According to DFT-PBEsol, an Ag_Ni center (site 3 of 5) in orthorhombic SrLaNi10 (space group Pmmm) (1 out of 20) has a lattice constant a of 3.935 Å, a lattice constant b of 4.992 Å, a lattice constant c of 8.604 Å, a mean distance from the doped site to its 6 nearest neighbours of 2.522 Å and a change in volume per atom of 2.491 %. According to DFT-r2SCAN, trigonal Hf2WSi3C6 (space group P3m1) has a lattice constant a of 3.259 Å and a lattice constant c of 16.39 Å. At the DFT-r2SCAN level, HfRuFeGa (space group F-43m) shows a lattice constant a of 6.142 Å, a density of 11.62 g/cm³, a mean distance to the nearest neighbour of 2.659 Å and a shortest distance between two atoms of 2.659 Å. According to DFT-r2SCAN, hexagonal LaNiBi (space group P63/mmc) has a lattice constant a of 4.512 Å and a lattice constant c of 17.05 Å.